| compound | symmetry | case | functional | remark | E_form [eV] |
|---|---|---|---|---|---|
| tetragonal MgLa2Y | I-4m2, tetragonal | point defect O(i)^{0}, pure-element reservoirs, 36-atom supercell | HSE06 hybrid DFT | doubtful: it includes the strain energy of another functional's geometry | -5.72 |
| tetragonal MgPd2Ga | P4/mmm, tetragonal | point defect Mg(Pd)^{0}, pure-element reservoirs, 32-atom supercell | mBEEF | doubtful: it includes the strain energy of another functional's geometry | 1.26 |
| rhombohedral CoNiAl6 | R3m, rhombohedral | point defect Al(Ni)^{0}, pure-element reservoirs, 32-atom supercell | DFT (PBEsol) | - | -1.01 |
| cubic HfWZn4 | F-43m, cubic | point defect Zn(W)^{0}, pure-element reservoirs, 24-atom supercell | PET-MAD-S 1.6 (machine-learned potential) | - | -0.69 |
| tetragonal AuAg2Sn | P4/mmm, tetragonal | point defect Au(Ag)^{0}, pure-element reservoirs, 32-atom supercell | vdW-DF-cx | doubtful: it includes the strain energy of another functional's geometry | -0.02 |
| rhombohedral Sc4PtZn2Ga | R-3m, rhombohedral | point defect Zn(Pt)^{0}, pure-element reservoirs, 32-atom supercell | HSE06 hybrid DFT | doubtful: it includes the strain energy of another functional's geometry | 2.11 |
| Sr5Pd2Ag | Fmmm | neutral Sr interstitial, 32-atom cell, from the pure elements | HSE06 hybrid DFT | doubtful: it includes the strain energy of another functional's geometry | 2.81 |
| TiCoAl | Cmcm | neutral Ti vacancy, 36-atom cell, from the pure elements | SevenNet-0 (machine-learned potential) | - | 2.45 |
| hexagonal Ta2Fe3Sn | P63/mmc, hexagonal | point defect Ta(Sn)^{0}, pure-element reservoirs, 36-atom supercell | r2SCAN meta-GGA | - | 0.10 |
| monoclinic potassium lutetium double tungstate | - | point defect V(Lu)^{0}, pure-element reservoirs, 48-atom supercell | WC | doubtful: it includes the strain energy of another functional's geometry | 14.75 |
| hexagonal CrNi3 | P63/mmc, hexagonal | point defect Ni(Cr)^{0}, Ni-rich case, periodic cell with 24 atoms | HSE06 hybrid DFT | doubtful: it includes the strain energy of another functional's geometry | -0.18 |
| monoclinic ordered Sc0.5Al0.5N | P2/m, monoclinic | point defect V(Al)^{0} (site 1 of 2), pure-element reservoirs, 48-atom supercell | DFT-LDA | doubtful: it includes the strain energy of another functional's geometry | 7.66 |
| rhombohedral Y8CN3 | R-3m, rhombohedral | point defect V(C)^{0}, pure-element reservoirs, 48-atom supercell | DFT (PBEsol) | - | 1.86 |
| monoclinic Li2ThTl2S4 | C2/m, monoclinic | point defect V(Tl)^{0}, pure-element reservoirs, 36-atom supercell | MACE-MPA-0 (machine-learned potential) | - | 0.87 |
| tetragonal LaAgOSe | P4/nmm, tetragonal | point defect He(i)^{0}, pure-element reservoirs, 32-atom supercell | DFT (PBEsol) | - | 1.11 |
| K2MgCoH6 | P-3 | neutral H vacancy, 30-atom cell, from the pure elements | r2SCAN meta-GGA | - | 0.43 |
| tetragonal Cs2Sr2AsBi | P4mm, tetragonal | point defect As(i)^{0}, pure-element reservoirs, 24-atom supercell | r2SCAN+D3(BJ) | - | 0.29 |
| Cr2FePt9 | P4/mmm | neutral Fe vacancy, 48-atom cell, from the pure elements | r2SCAN meta-GGA | - | 1.70 |
| tetragonal CaAg2GeSi | I4mm, tetragonal | point defect V(Si)^{0}, pure-element reservoirs, 25-atom supercell | HSE06 hybrid DFT | doubtful: it includes the strain energy of another functional's geometry | 1.00 |
| Cs3As | P63cm | neutral As vacancy, 24-atom cell, Cs-rich | vdW-DF | doubtful: it includes the strain energy of another functional's geometry | 1.61 |
| rhombohedral Fe3PtNi4 | R-3m, rhombohedral | point defect V(Fe)^{0}, pure-element reservoirs, 32-atom supercell | r2SCAN meta-GGA | - | 1.35 |
| trigonal Y9Al3N2 | P-3m1, trigonal | point defect V(Y)^{0} (13-fold site), pure-element reservoirs, 28-atom supercell | DFT-LDA | doubtful: it includes the strain energy of another functional's geometry | 2.41 |
| tetragonal CaCuAl | I4/mmm, tetragonal | point defect Cu(i)^{0}, pure-element reservoirs, 30-atom supercell | DFT-LDA | doubtful: it includes the strain energy of another functional's geometry | 0.47 |
| monoclinic YNi11Si | C2/m, monoclinic | point defect Y(Ni)^{0} (next to 12 Ni, 1 Si and 1 Y), pure-element reservoirs, 26-atom supercell | SOGGA | doubtful: it includes the strain energy of another functional's geometry | -1.03 |
| Ca2Au3Zn4Sn | P-4m2 | neutral Ca vacancy, 30-atom cell, from the pure elements | r2SCAN+rVV10 | - | 3.25 |
| RuCuZn2 | P4/mmm | neutral Zn vacancy, 32-atom cell, from the pure elements | r2SCAN meta-GGA | - | 2.41 |
| HfZrNb2N4 | P-6m2 | neutral Hf vacancy, 32-atom cell, from the pure elements | r2SCAN+D3(BJ)+SOC | doubtful: it includes the strain energy of another functional's geometry | 2.06 |
| triclinic HfNiZn11 | P-1, triclinic | point defect V(Zn)^{0} (next to 2 Ni and 8 Zn), pure-element reservoirs, 26-atom supercell | vdW-DF2 | doubtful: it includes the strain energy of another functional's geometry | -0.59 |
| NbNi2Te2Se | P-1 | neutral Ni-on-Se antisite, 36-atom cell, from the pure elements | r2SCAN meta-GGA | doubtful: it includes the strain energy of another functional's geometry | 3.20 |
| Y2CoNiB2N2 | P-4m2 | neutral Y vacancy, 32-atom cell, from the pure elements | r2SCAN meta-GGA | - | 4.62 |
| cubic RhZn7 | Fm-3m, cubic | point defect C(i)^{0}, Zn-rich case, periodic cell with 32 atoms | r2SCAN+SOC | doubtful | 2.90 |
| cubic RhZnSn | F-43m, cubic | point defect Rh(Zn)^{0}, pure-element reservoirs, 24-atom supercell | r2SCAN meta-GGA | - | 0.59 |